Simulation summary

ordered In0.5Ga0.5S0.25Se0.75 [Pm, no. 6]
functional: mTASK
calculated Eg (direct): 2.107 eV

BeCdHgS3 [P3m1, no. 156], (11-20) slab, 7.8 Å film
functional: hybrid DFT (HSE06)
calculated Eg (direct): 2.578 eV

Bi2Sb4Se4Te5 [Cm, no. 8], 2D form, 1 layer
functional: HISS
calculated Eg (direct): 1.188 eV

InAlS2Se [Cmc21, no. 36], 2D form, 2 layers
functional: HSE06+D3
calculated Eg (direct): 2.967 eV

ordered AlP0.5As0.5 [Pca21, no. 29]
functional: hybrid DFT (HSE06)
calculated Eg (direct): 1.346 eV

AgInZrTe3 [P21/m, no. 11], (010) slab, 4.1 Å film
functional: DFT (LDA)
calculated Eg (direct): 0.992 eV

ordered PbS0.6Te0.4 [R-3m, no. 166], (010) slab, 6.5 Å film
functional: DFT (r2SCAN)
remark: doubtful: the gap is so narrow that the bands may be crossed or inverted
calculated Eg (direct): 0.039 eV

Cs2Sb2Al2O7 [P-3m1, no. 164], (10-10) slab, 9.9 Å film
functional: HISS
calculated Eg (direct): 2.650 eV

KZrF5 [Immm, no. 71]
functional: hybrid DFT (HSE06)
calculated Eg (direct): 8.385 eV

Cu2GeS2Se [Imm2, no. 44], (010) slab, 22.4 Å film
functional: DFT (r2SCAN)
remark: doubtful: the gap is so narrow that the bands may be crossed or inverted
calculated Eg (direct): 0.062 eV

Cu2HgGeSe2Te2 [Fmm2, no. 42], (110) slab, 8.9 Å film
functional: HSE12
calculated Eg (direct): 0.660 eV

SrMg2P2O8 [P-3, no. 147]
functional: DFT (r2SCAN)
calculated Eg (direct): 5.543 eV

SrSiAs2, (110)-oriented film, about 10 Å thick (on the ordered crystal's own axes), with Sb for the outermost As
functional: DFT-PBEsol
calculated Eg (direct): 1.132 eV

Sr5S4Se [C2/m], (100) surface, 12.3 Å film
functional: hybrid DFT (HSE06)
calculated Eg (direct): 1.595 eV

Rb2TeSe2 [Cmc21], (110) surface, 19.0 Å film
functional: N12-SX
calculated Eg (direct): 1.839 eV

YSc2N3 [P4/nmm, no. 129], (100) slab, 9.8 Å film
functional: hybrid DFT (HSE06)
calculated Eg (direct): 1.499 eV

PbSnPo2 [R-3m, no. 166], (10-10) slab, 8.0 Å film
functional: hybrid DFT (HSE06)
calculated Eg (direct): 0.889 eV

ordered In0.5Al0.5S [C2, no. 5]
functional: HSEsol
calculated Eg (direct): 2.183 eV
directional harmonic mean hole mass ⟨1/mh*⟩⁻¹: 1.036 m₀

Ga3B2NP4 [R3m, no. 160], (11-20) slab, 6.9 Å film
functional: DFT-PBEsol
calculated Eg (direct): 1.049 eV

BaSrPBr [R3m]
functional: hybrid DFT (HSE06)
calculated Eg (direct): 2.227 eV

Fr2SnI4 [I4/mmm, no. 139], (100) slab, 6.1 Å film
functional: DFT-PBEsol
calculated Eg (direct): 1.657 eV

InSbGeTe4 [R3m, no. 160], 2D form, 2 layers
functional: HSE03
calculated Eg (direct): 0.635 eV

AgPb2ClBr4 [C2/m, no. 12], (100) slab, 17.8 Å film
functional: MS1
calculated Eg (direct): 2.335 eV

Mg2Pb3S3Se2 [R3m, no. 160], (11-20) slab, 6.0 Å film
functional: hybrid DFT (HSE06)
calculated Eg (direct): 0.927 eV